DFT results

According to LDA, W substituting for Nb in CrTa2NbC4 (R3m) (1 in 4) has a N(E) within ~0.4 eV of E_F of 0.453 states/eV per atom, a spin polarization P close to the Fermi level of 18.55 %, a net μ_spin per cell of 6.685 Bohr magnetons and a largest local magnetic moment (spin contribution) of 1.903 Bohr magnetons.
At the PBEsol level, a (001) slab of Ga1 Nb1 (I4_1/amd) (t_film = 4.9 Å) shows a work function of 4.01 eV.
At the optB88-vdW level, Ba(K) in H3 K1 O2 (P2_1/c) (substitution level 1/8) (remark: doubtful: it includes the strain energy of another functional's geometry) shows a substitution energy of 0.75 eV.
According to HISS, a (100) slab of Mg2 N2 Zn1 (C2/m) (t_film = 13.9 Å) has a computed energy gap of 2.08 eV.
At the mBEEF level, a neutral Ti vacancy (next to 6 N) in Ti3TaC2N2 (R-3m) (32-atom cell) shows a N(E) within ~0.4 eV of E_F of 0.277 states/eV per atom.
According to rVV10, a two-dimensional crystal of F2 O6 P2 Ti1 (P-3) (1-layer) has a cleavage energy of 0.24 J/m2.
According to PBEsol, the (10-11) surface of La2Pd6In (P-3m1) (7.7 Å film) has a work function of 2.98 eV.
At the HSE06 level, ordered Ba0.5Ca0.5B2F8 (C2/m) shows a computed energy gap of 10.37 eV.
According to LDA, the (11-20) surface of VMoMnFeAl (R3m) (8.1 Å film) has a work function of 5.00 eV.
At the PBEsol level, a (0001) slab of La2 P1 Pd6 (~11 Å thick, indexed on the ordered crystal's axes) shows a work function of 4.30 eV.
According to PBEsol, a (110) slab of ordered Mg0.5Cd0.5Te (Pmc2_1) (t_film = 4.0 Å) has an E_vac − E_VBM of 5.56 eV.
At the r²SCAN level, a (010) slab of C5 Mo2 Si3 (Imm2) (t_film = 15.3 Å) shows a N(E) within ~0.2 eV of E_F of 0.484 states/eV per atom.